According to a study of an altermagnet's splitting in HSE06 (with r²SCAN+rVV10's k-mesh correction), AgFeCl3 (Cc, No. 9) (remark: from a coarse k-mesh) has an average altermagnetic splitting ⟨ΔE⟩ from HSE06 of 0.042 eV.
According to r²SCAN+rVV10, Tl3BiTe3 (Cc, No. 9) has a calculated bandgap energy of 0.47 eV.
According to r2SCAN meta-GGA, LiYPb (F-43m, No. 216) has an atomic volume of 24.3 A^3/atom.
At the r²SCAN+U level, Mn4AsCl5 (P31m, No. 157) shows a highest magnetic moment on any atom of 4.35 Bohr magnetons, a μ0M of 0.00 T and an energy gain of the FM state over the most stable alternative spin configuration of -39 meV per magnetic atom.
At the r²SCAN+U level, Na4Co3F12 (P-1, No. 2) shows an atomic volume of 12.1 A^3/atom.
According to r2SCAN meta-GGA, K2FeH5 (C2/m, No. 12) has an enthalpy of formation of -0.12 eV per atom.
According to r2SCAN meta-GGA, K3Sb2 (P4/mbm, No. 127) has a magnetic moment of 0.08 Bohr magnetons per atom.
According to r²SCAN+rVV10, HfSe4 (C2/c, No. 15) (without spin polarization) has an atomic volume of 25.7 A^3/atom.
At the DFT (PBE) level, DyNi4B4 (P4_2/n, No. 86) shows an enthalpy of formation of -0.42 eV per atom.
At the HSE06 hybrid DFT level, MgCN2 (P6_3/mmc, No. 194) shows a calculated bandgap energy of 5.04 eV.
At the r2SCAN meta-GGA level, LiAg2VO4 (Fdd2) shows a mass per unit volume of 4.74 g/cm3 and a cohesive energy Ec of 4.51 eV per atom.
According to r2SCAN meta-GGA, Pb3Bi2Si3O12 (P63/m) has an electronic contribution to the dielectric constant from r2SCAN of 4.49.